Crystal & Space group & Case & Method & Remark & Result \\
\hline
dried amorphous SiO2, with strained, exposed Si and 1.4 free OH per nm² & - & surface Si atom (bonded to 3 O, and to F of the adsorbate; 1.5 Å below the adsorbate-free surface's top heavy atom) beside reacted HfF4 (split into F2Hf (on O) and 2 × F (on Si)), coverage 0.69 per nm² & r2SCAN on r2SCAN+rVV10 geometries & one small patch, and a learned potential made the glass; the surface is metastable, as it has a lower form; other products may be lower & ground-state q_Bader(Si) 3.25 e; Bader charge of Si with the core hole (hole charge included) 3.51 e \\
4H-carborundum & #186 & complex formed by substitutional N on the C site and substitutional Cl on the C site, 4H polytype, charge +2, on the C site with 4 Si at 1.88 to 1.90 Å, atom: Si with 1 N at 1.78 Å, 2 C at 1.89 Å and 1 Si at 2.33 Å, 1.8 Å from the defect & r2SCAN & - & Si Bader charge q (ground state) 1.95 e; Bader charge difference Δq of Si (defective minus pristine crystal) -0.79 e \\
NiSi(010) (clean surface, Pnma indexing, b = shortest axis) & - & surface Si atom (bonded to 4 Ni and Si, and to Si of the adsorbate; 0.1 Å above the adsorbate-free surface's top heavy atom) beside intact adsorbed SiCl4, coverage 0.89 per nm² & r2SCAN on r2SCAN+rVV10 geometries & the thin slab distorts; the surface is metastable, as it has a lower form; at best metastable, as a reacted form is lower & ground-state q_Bader(Si) 0.44 e; Bader charge of Si with the core hole (hole charge included) -0.60 e \\
bare Si(100) slab with p(2×2) dimer buckling & - & surface Si atom (bonded to 3 Si, and to F of the adsorbate; 0.3 Å below the adsorbate-free surface's top heavy atom; one of 2 alike) beside reacted XeF2 (split into Xe (with no bond to the surface) and 2 × F (on Si)), coverage 0.85 per nm² & r2SCAN on r2SCAN+rVV10 geometries & other products may be lower & ground-state q_Bader(Si) 0.85 e; Bader charge of Si with the core hole (hole charge included) -0.24 e; highest minus lowest initial-state Si 2p3/2 core-level shift (CLS) among like atoms 0.28 eV \\
β-Si3N4 & P63/m & C on N's site next to C on Si's site, charge +1, on the N site with 3 Si at 1.73 Å & r2SCAN & - & mean Bader charge per atom for 2 Si atoms lying 3.5 Å from the defect center 3.05 e; Bader effective charge of an individual N atom at a distance of 3.7 Å from the defect center -2.31 e; Bader effective charge of an individual N atom at a distance of 4.2 Å from the defect center -2.30 e \\
monoclinic hafnium dioxide & #14 & complex formed by substitutional Si on the Hf site and substitutional F on the O site, charge -1, on the O site with 4 Hf at 2.14 to 2.25 Å, atom: Si with 3 O at 1.75 to 1.81 Å, part of the defect & r2SCAN & - & Si Bader charge q (ground state) 1.83 e \\
a-InGaZnO₄ (6.9 OH/nm²) & - & Si atom (in Cl4HOSi2; bonded to 3 Cl and Si) of the adsorbed product of the step O-Si(SiCl3)Cl2* + H2O → O-Si(SiCl3)Cl(OH)* + HCl (earlier: Si2Cl6 binds at O-H and loses Cl as HCl; SiCl3 = trichlorosilyl), coverage 0.86 per nm² & r2SCAN on r2SCAN+rVV10 geometries & one small patch, and a learned potential made the glass; the surface is metastable, as it has a lower form; the product may have lower forms & ground-state q_Bader(Si) 1.97 e; Bader charge of Si with the core hole (hole charge included) 1.34 e; core-hole-induced increase in the adsorbate's Bader electron count (overestimates CT) 0.11 \\
adsorbate-free CoSi₂(111) cut to expose an intact Si-Co-Si sandwich layer & - & Si atom (in C2H6ClSi; bonded to 2 C and Cl, and to Co of the surface) of reacted SiMe2Cl2 (split into C2H6ClSi (on Co) and Cl (on Co and Si)), coverage 0.91 per nm² & r2SCAN on r2SCAN+rVV10 geometries & other products may be lower & ground-state q_Bader(Si) 2.12 e; Bader charge of Si with the core hole (hole charge included) 1.25 e; core-hole-induced increase in the adsorbate's Bader electron count (overestimates CT) 0.91 \\